Calculations on Zn incorporated on the In sublattice in indium copper iron selenide (InCuFe₂Se₄) (I4̄2m) (1-in-4 replacement) with PBEsol+DMFT yield a max. long-lived d moment (PM state) of 3.849 μ_B and a maximum equal-time d-shell moment of 3.886 μ_B. With PBEsol+DMFT, we obtain for Sc₄RhAg₃ intermetallic (P4/mmm) a max. long-lived d moment (PM state) of 0.064 μ_B, a maximum equal-time d-shell moment of 1.181 μ_B and a mass enhancement factor of 1.019. With PBEsol+DMFT, we obtain for Au incorporated on the Ni sublattice (site 2 of 5) in titanium nickel antimonide (TiNi₁₂Sb₃) (P4/mmm) (8.33% Au doping) a max. long-lived d moment (PM state) of 0.116 μ_B and a maximum equal-time d-shell moment of 1.598 μ_B. Calculations on Cs incorporated on the Ba sublattice in barium lanthanum ruthenium oxide (Ba₂LaRuO₆) (P1̄) (1-in-6 replacement) with PBEsol+DMFT (remark: not the ground state) yield a max. long-lived d moment (PM state) of 2.260 μ_B and a maximum equal-time d-shell moment of 2.612 μ_B.